gaseous InHEt2⁺, doublet, cation of: diethylhydridoindium / ωB97X-D3(BJ) / lowest Hirshfeld spin population on one ethyl ligand: 0.05 / highest Hirshfeld spin population on one ethyl ligand: 0.78
gaseous SiHEt3⁺, doublet, cation of: triethylsilane / ωB97X-D3(BJ) / lowest Hirshfeld spin population on one ethyl ligand: 0.05 / highest Hirshfeld spin population on one ethyl ligand: 0.69